When scheelite calcium tungstate is calculated with HSE, the length of lattice vector a is 5.263 Å, the unit cell dimension c is 11.40 Å, the crystallographic density Dx is 6.055 g/cm³ and the average nearest-neighbour interatomic distance is 1.893 Å. In the lab, CaWO4 (I41/a) shows a = 5.243, c = 11.376 Å (scheelite, single crystal, single-crystal X-ray diffraction) and a density of 6.06 g/cm³ (phosphor).
When WSi3O8 in Immm is calculated with r²SCAN (remark: without LO-TO splitting), the ω_max(Γ) is 943 1/cm.
When FrOsF₆ (francium osmium fluoride) in No. 148 is calculated with r²SCAN (remark: without LO-TO splitting), the ω_max(Γ) is 673 1/cm.
When AlAsSiSe in No. 156 (uniaxial [112̄0] strain of -1%) is calculated with r2SCAN+D3(BJ), the volume per atom is 24 Å3/atom.
We ran vdW-DF3-opt1 on Hg₂CuBS₄ in No. 82 (uniaxial [100] strain of +1.5%) and found that its E_strain is 0.652 meV atom⁻¹ and its uniaxial stress (+ tensile, − compressive) is 0.792 GPa.
When normal spinel magnesium aluminate (biaxial ε∥ = -2.4%, (111) plane) is calculated with GLLB-SC, the theoretical electronic band gap is 9.3 eV.
We ran SevenNet-l3i5 (machine-learned potential) on Zn₄CdO₂Te₃ in No. 160 (remark: without LO-TO splitting) and found that its ω_max(Γ) is 493 1/cm.
We ran r²SCAN on SrH2PbO2BrCl in Cm (+2% uniaxial strain along [100]) and found that its E_strain is 0.792 meV atom⁻¹ and its uniaxial stress (+ tensile, − compressive) is 0.671 GPa.
We ran GGA-PBEsol on intermetallic PdPtAuCu₂ in No. 8 and found that its lowest zone-centre optic mode frequency (negative when imaginary) is 100.1 1/cm.
When Ni2PdSn in Cmcm is calculated with rSCAN, the theoretical electronic band gap is 0.0 eV.
When HfSn₂O₆ (hafnium tin oxide) in No. 162 (uniaxial [0001] strain of +2.4%) is calculated with r2SCAN+D3(BJ) (remark: without LO-TO splitting), the ω_max(Γ) is 724 1/cm.
We ran HSE on L21 TiRh₂Mn and found that its lowest zone-centre optic mode frequency (negative when imaginary) is 197.2 1/cm.